Computed values

formula & symmetry & case & functional & remark & result \\
\hline
Li3TaS3Te & R3m & - & r2SCAN meta-GGA & - & hole mass (harmonic mean over directions) 1.853 m_e \\
alpha-Si3N4 & P31c & - & GFN1-xTB (tight binding) & doubtful & hole mass (harmonic mean over directions) 2.492 m_e \\
ZrTeS4 & P2/m & - & MS0 & - & hole mass (harmonic mean over directions) 0.222 m_e \\
La2AlLuO6 & Pm & [001] axis strained uniaxially by +2% & WC & doubtful & hole mass (harmonic mean over directions) 2.886 m_e \\
C10H10F6IN2P & C2/m & - & rVV10 & doubtful & hole mass (harmonic mean over directions) 1.610 m_e \\
ordered ZnS0.6Se0.4 & R3m & [0001] axis strained uniaxially by -1.5% & DFT (PBEsol) & - & hole mass (harmonic mean over directions) 0.356 m_e; energy relative to the unstrained cell 1.762 meV/atom; uniaxial stress, positive in tension -1.709 GPa \\
CaB2F8 & P-3m1 & +1.6% isotropic strain within the (0001) plane & DFT-LDA & doubtful & hole mass (harmonic mean over directions) 5.643 m_e \\
Ba2CaF6 & I4/mmm & - & r2SCAN meta-GGA & doubtful & hole mass (harmonic mean over directions) 6.823 m_e \\